Calculated properties

Compound  Symmetry  System  Method  Remark  Result  experiment
CaF2-type cobalt disilicide  -  (331) face, spin polarisation off  r2SCAN meta-GGA  -  vacuum work function 4.97 eV  CoSi2 (Fm-3m): work function 4.4 eV (approximate mid-value of reported values)
GeSi2N4  R-3, rhombohedral  -  r2SCAN meta-GGA  -  compression modulus 236 GPa  -
IrOsSiP7  Pc, monoclinic  (011) face  r2SCAN meta-GGA  may be polar  surface energy σ 1.50 J/m2  -
GaNi5Te2  I4/mmm, tetragonal  -  r2SCAN meta-GGA  -  formation energy -0.28 eV/atom  -